Simulation summary

[r2SCAN molecular dynamics] bare Pt(111), one impact of a neutral 6.8 eV Xe atom, incident at 45° from the normal, on a line that passes 0.44 Å from Pt at the top and 1.89 Å from Pt at the top, slab at 0 K (remark: one trajectory, not a mean): final kinetic energy Ek of the atoms left behind after a 379 fs simulation = 1.34 eV, net potential energy gained by the end of the 379 fs simulation = 0.88 eV, total energy absorbed by the damping that represents the bulk at the final time of 379 fs = 1.03 eV
[r2SCAN molecular dynamics] initially bare Si(100), with buckled dimers (p(2×2)), after adding 13.5 F per nm², one impact of a neutral 25 eV Ar atom, incident along the normal, aimed at a point 0.1 Å from the highest Si atom, on a line that passes 1.30 Å from F 0.8 Å above the top and 1.50 Å from F 0.6 Å above the top, slab at 0 K (remark: one trajectory, not a mean): final kinetic energy Ek of the atoms left behind after a 569 fs simulation = 4.44 eV, net potential energy gained by the end of the 569 fs simulation = 6.68 eV, total energy absorbed by the damping that represents the bulk at the final time of 569 fs = 9.04 eV